Simulation summary

With r2SCAN, we obtain for wurtzite-stannite Cu₂MnSiS₄ (at 300 K) a κ_L along a of 4.6 W m⁻¹ K⁻¹, a lattice thermal conductivity along the b axis of 4.0 W m⁻¹ K⁻¹ and a LTC along the c-axis of 5.0 W m⁻¹ K⁻¹.

Calculations on As1 Ge1 Na1 O5 in C2/c (at 300 K) with r2SCAN yield a lattice component of thermal conductivity (κ_l) of 5.8 W m⁻¹ K⁻¹, an isotopically pure κ_ph of 5.8 W m⁻¹ K⁻¹, a lattice thermal conductivity including grain-boundary scattering (100 nm grains) of 4.3 W m⁻¹ K⁻¹, a lattice thermal diffusivity (D_lat) of 2.1 mm²/s, a constant-volume volumetric heat capacity ρc_v of 2.72 MJ/(m³ K) and a heat-capacity-weighted anharmonic phonon linewidth as a percentage of frequency of 2.1.

With r2SCAN, we obtain for Bi2 Cl1 Eu1 O4 in P4/mmm (at 600 K) a κ_L along a of 4.8 W m⁻¹ K⁻¹, a lattice thermal conductivity along the b axis of 4.8 W m⁻¹ K⁻¹ and a LTC along the c-axis of 0.71 W m⁻¹ K⁻¹.

Calculations on Ag1 Se2 Y1 in P4̄2₁m (at 300 K) with r2SCAN yield a κ_L along a of 1.6 W m⁻¹ K⁻¹, a lattice thermal conductivity along the b axis of 1.6 W m⁻¹ K⁻¹ and a LTC along the c-axis of 1.5 W m⁻¹ K⁻¹.

With r2SCAN, we obtain for MAX-phase Ti₂GaC (at 600 K) (remark: metallic, and in good metals electrons carry most of the heat; by r2SCAN, their part is 50 W/(m K) at 300 K; the lattice part leaves out scattering by electrons, so may be too high) a κ_L along a of 8.4 W m⁻¹ K⁻¹, a lattice thermal conductivity along the b axis of 8.4 W m⁻¹ K⁻¹ and a LTC along the c-axis of 5.8 W m⁻¹ K⁻¹.

With r2SCAN, we obtain for Na1 Si1 in C2/c (at 300 K) a κ_L along a of 0.74 W m⁻¹ K⁻¹, a lattice thermal conductivity along the b axis of 0.60 W m⁻¹ K⁻¹ and a LTC along the c-axis of 0.71 W m⁻¹ K⁻¹.

Calculations on Ba3 In2 O6 in I4/mmm (at 300 K) with r2SCAN yield a κ_L along a of 2.7 W m⁻¹ K⁻¹, a lattice thermal conductivity along the b axis of 2.7 W m⁻¹ K⁻¹ and a LTC along the c-axis of 1.9 W m⁻¹ K⁻¹.

With r2SCAN, we obtain for Na4UO5 in I4/m (at 600 K) a κ_L along a of 2.1 W m⁻¹ K⁻¹, a lattice thermal conductivity along the b axis of 2.1 W m⁻¹ K⁻¹ and a LTC along the c-axis of 3.0 W m⁻¹ K⁻¹.

With r2SCAN, we obtain for monoclinic wolframite ScNbO₄ (at 300 K) a lattice component of thermal conductivity (κ_l) of 8.3 W m⁻¹ K⁻¹, an isotopically pure κ_ph of 8.3 W m⁻¹ K⁻¹, a lattice thermal conductivity including grain-boundary scattering (100 nm grains) of 6.0 W m⁻¹ K⁻¹, a lattice thermal diffusivity (D_lat) of 3.1 mm²/s, a constant-volume volumetric heat capacity ρc_v of 2.67 MJ/(m³ K) and a heat-capacity-weighted anharmonic phonon linewidth as a percentage of frequency of 1.9.

Calculations on F6 K2 Th1 in P6̄2m (at 300 K) with r2SCAN yield a κ_L along a of 1.2 W m⁻¹ K⁻¹, a lattice thermal conductivity along the b axis of 1.2 W m⁻¹ K⁻¹ and a LTC along the c-axis of 2.7 W m⁻¹ K⁻¹.

Calculations on Sr6NiRu2O12 in C2/m (at 600 K) with r2SCAN+U yield a κ_L along a of 1.9 W m⁻¹ K⁻¹, a lattice thermal conductivity along the b axis of 2.1 W m⁻¹ K⁻¹ and a LTC along the c-axis of 1.9 W m⁻¹ K⁻¹.

Calculations on Ag1 Ce3 Ge1 S7 in P6₃ (at 300 K) with r2SCAN yield a lattice component of thermal conductivity (κ_l) of 1.8 W m⁻¹ K⁻¹, an isotopically pure κ_ph of 1.9 W m⁻¹ K⁻¹, a lattice thermal conductivity including grain-boundary scattering (100 nm grains) of 1.4 W m⁻¹ K⁻¹, a lattice thermal diffusivity (D_lat) of 1.1 mm²/s, a constant-volume volumetric heat capacity ρc_v of 1.68 MJ/(m³ K) and a heat-capacity-weighted anharmonic phonon linewidth as a percentage of frequency of 2.1.

With r2SCAN+rVV10, we obtain for ordered Mg₀.₇₅Cd₀.₂₅Se in P4̄3m (at 300 K) a lattice component of thermal conductivity (κ_l) of 8.5 W m⁻¹ K⁻¹, an isotopically pure κ_ph of 8.9 W m⁻¹ K⁻¹, a lattice thermal conductivity including grain-boundary scattering (100 nm grains) of 4.5 W m⁻¹ K⁻¹, a lattice thermal diffusivity (D_lat) of 5.9 mm²/s, a constant-volume volumetric heat capacity ρc_v of 1.45 MJ/(m³ K) and a heat-capacity-weighted anharmonic phonon linewidth as a percentage of frequency of 0.83.

With r2SCAN+U, we obtain for Mn2 O7 Pt2 in Fd3̄m (at 300 K) (remark: metallic, and in good metals electrons carry most of the heat; the lattice part leaves out scattering by electrons, so may be too high) a lattice component of thermal conductivity (κ_l) of 7.9 W m⁻¹ K⁻¹, an isotopically pure κ_ph of 7.9 W m⁻¹ K⁻¹, a lattice thermal conductivity including grain-boundary scattering (100 nm grains) of 5.2 W m⁻¹ K⁻¹, a lattice thermal diffusivity (D_lat) of 2.7 mm²/s, a constant-volume volumetric heat capacity ρc_v of 2.92 MJ/(m³ K) and a heat-capacity-weighted anharmonic phonon linewidth as a percentage of frequency of 2.6.

Calculations on Ga1 P1 S1 Si1 in P3m1 (at 300 K) with r2SCAN+rVV10 yield a lattice component of thermal conductivity (κ_l) of 41 W m⁻¹ K⁻¹, an isotopically pure κ_ph of 43 W m⁻¹ K⁻¹, a lattice thermal conductivity including grain-boundary scattering (100 nm grains) of 16 W m⁻¹ K⁻¹, a lattice thermal diffusivity (D_lat) of 25 mm²/s, a constant-volume volumetric heat capacity ρc_v of 1.66 MJ/(m³ K) and a heat-capacity-weighted anharmonic phonon linewidth as a percentage of frequency of 0.42.

With r2SCAN+rVV10, we obtain for Ge1 Pd1 S2 Se1 in C2/m (at 300 K) a κ_L along a of 1.8 W m⁻¹ K⁻¹, a lattice thermal conductivity along the b axis of 35 W m⁻¹ K⁻¹ and a LTC along the c-axis of 1.5 W m⁻¹ K⁻¹.